Calculated properties

According to r2SCAN+U, Fe6OF11 (Cm) has a volume of 12 Å³/atom. According to HSE06, rhombohedral Pt1 Rh1 Te3 (No. 166) has a calculated band gap of 0.0 eV. At the r2SCAN level, rhombohedral K1 Na1 O6 Pa2 (No. 146) shows a hole mass (in the ab plane) of 1.9 m_e and a hole mass (along c) of 1.6 m_e. At the r2SCAN level, tetragonal Al9 Ba1 Cu2 (No. 141) shows an electrons per atom (filled shells, Ba 5p) of 5.9, a band centre from the Fermi level (filled shells, Ba 5p) of -13.62 eV, an electrons per atom (filled shells, Cu 3d) of 9.7, a band centre from the Fermi level (filled shells, Cu 3d) of -4.18 eV, an electrons per atom (filled shells, Al 3p) of 2.3 and a band centre from the Fermi level (filled shells, Al 3p) of -4.12 eV.